bare θ-TaN(0001), ending in Ta, ordered monolayer of the phosphonic acid C12H27O3P (R-PO(OH)2 → RPO3H* + ½ H2, R = dodecyl), 3.84 molecules per nm², 2 per cell; rev-vdW-DF2 (remark: not checked against measurements); work function of the surface without the monolayer: 5.30 eV
bare Al(111) surface, ordered monolayer of the thiol C18H38S (R-SH → RS* + ½ H2, R = octadecyl), grafting density 4.15 molecules/nm², 2 per simulation cell; optB88-vdW on rev-vdW-DF2 geometries (remark: not checked against measurements; noisy by about 0.05 eV); work function of the surface without the monolayer: 4.21 eV
bare Pt(111) surface, ordered monolayer of the sulfonic acid C12H26O3S (R-SO3H → RSO3* + ½ H2, R = dodecyl), grafting density 4.28 molecules/nm², 2 per simulation cell; optB88-vdW on rev-vdW-DF2 geometries (remark: not checked against measurements; noisy by about 0.05 eV); work function of the surface without the monolayer: 6.00 eV